Computed values

compound  symmetry  theory  result
URuAl  P-62m  r2SCAN  resistivity–mean free path product along the worst axis 24.9 ×10⁻¹⁶ Ω m²; charge-current spin polarization Pj -52 %
ZrCo3B2  P6/mmm  r2SCAN  D(EF) 0.49 per eV per atom
MnScInS4  Imma  r2SCAN  absolute value of eQV_zz/h at the scandium nucleus 3.07 MHz; highest Sc NQR frequency 0.638 MHz; electric field gradient Vzz at In -2.93 ×10²¹ V/m²; In quadrupolar asymmetry parameter ηQ 0.81; absolute value of eQV_zz/h at the indium nucleus 54.8 MHz; highest In NQR frequency 8.62 MHz
V4CrGa  C2/m  r2SCAN  bulk elastic modulus 123 GPa
Pt4CuSn  C2/m  r2SCAN  44 component of the elastic stiffness tensor in Voigt notation 76.8 GPa; 55 component of the elastic stiffness tensor in Voigt notation 58.0 GPa; 66 component of the elastic stiffness tensor in Voigt notation 68.1 GPa; 15 component of the elastic stiffness tensor in Voigt notation 34.7 GPa; 25 component of the elastic stiffness tensor in Voigt notation -27.8 GPa; 35 component of the elastic stiffness tensor in Voigt notation 25.6 GPa
Fr2TcF6  Fm-3m  r2SCAN  computed bandgap 2.85 eV
Nb3In  P4/mmm  r2SCAN  electric field gradient Vzz at In -6.61 ×10²¹ V/m²; In quadrupolar asymmetry parameter ηQ 0.00; absolute value of eQV_zz/h at the indium nucleus 123 MHz; highest In NQR frequency 20.6 MHz
Ag2(NO3)Cl  Pnma  r2SCAN  energy above the convex hull 1 meV per atom; cohesive energy 3.30 eV atom⁻¹; mass density 4.99 g/cm³